formula  space group  method  result
Ni14ZnAl  Amm2  r2SCAN meta-GGA  mean Bader charge (Ni) -0.15 e; mean Bader charge (Zn) 0.04 e; mean Bader charge (Al) 2.02 e
SrAu9Bi2  R-3m  r2SCAN meta-GGA  mean Bader charge (Sr) 1.52 e; mean Bader charge (Au) -0.27 e; mean Bader charge (Bi) 0.47 e
Ca2MnAlSe5  Cmc21  r2SCAN meta-GGA  mean Bader charge (Ca) 1.52 e; mean Bader charge (Mn) 1.19 e; mean Bader charge (Al) 2.24 e; mean Bader charge (Se) -1.29 e
LaScPd2Si2  P-3m1  r2SCAN meta-GGA  mean Bader charge (La) 1.60 e; mean Bader charge (Sc) 1.61 e; mean Bader charge (Pd) -1.13 e; mean Bader charge (Si) -0.48 e
Hg3Te2I2  C2/c  r2SCAN+rVV10  mean Bader charge (Hg) 0.27 e; mean Bader charge (Te) 0.06 e; mean Bader charge (I) -0.47 e
MnV3O8  C2  r2SCAN+U  mean Bader charge (Mn) 1.63 e; mean Bader charge (V) 2.28 e; mean Bader charge (O) -1.06 e
La6As2SeS3  C2/m  r2SCAN+rVV10  mean Bader charge (La) 1.61 e; mean Bader charge (As) -1.78 e; mean Bader charge (Se) -1.46 e; mean Bader charge (S) -1.54 e
Tl3Ce3PaS8  R-3m  r2SCAN+rVV10  mean Bader charge (Tl) 0.62 e; mean Bader charge (Ce) 1.87 e; mean Bader charge (Pa) 2.23 e; mean Bader charge (S) -1.21 e
CsNaTcBr6  P-31c  r2SCAN+rVV10  mean Bader charge (Cs) 0.88 e; mean Bader charge (Na) 0.87 e; mean Bader charge (Tc) 1.46 e; mean Bader charge (Br) -0.53 e
Ba2Sr4Pd  P2/m  r2SCAN meta-GGA  mean Bader charge (Ba) -0.22 e; mean Bader charge (Sr) 0.68 e; mean Bader charge (Pd) -2.26 e
Rb2Zn3PuF12  C2/m  r2SCAN+U  mean Bader charge (Rb) 0.93 e; mean Bader charge (Zn) 1.52 e; mean Bader charge (Pu) 2.80 e; mean Bader charge (F) -0.77 e
CaPd2P2  P4/mmm  r2SCAN meta-GGA  mean Bader charge (Ca) 1.45 e; mean Bader charge (Pd) -0.22 e; mean Bader charge (P) -0.51 e
C12H12Cl4N10Zn  P-1  r2SCAN+rVV10  mean Bader charge (Zn) 1.16 e; mean Bader charge (C) 0.35 e; mean Bader charge (N) -0.59 e; mean Bader charge (H) 0.28 e; mean Bader charge (Cl) -0.69 e
Ag4CuF5  I4/m  r2SCAN meta-GGA  mean Bader charge (Ag) 0.55 e; mean Bader charge (Cu) 1.47 e; mean Bader charge (F) -0.74 e
Y4Pt3Ga  Pmm2  r2SCAN meta-GGA  mean Bader charge (Y) 1.70 e; mean Bader charge (Pt) -1.88 e; mean Bader charge (Ga) -1.18 e
KPbPuCl6  P4_2nm  r2SCAN+U  mean Bader charge (K) 0.87 e; mean Bader charge (Pb) 1.38 e; mean Bader charge (Pu) 2.09 e; mean Bader charge (Cl) -0.72 e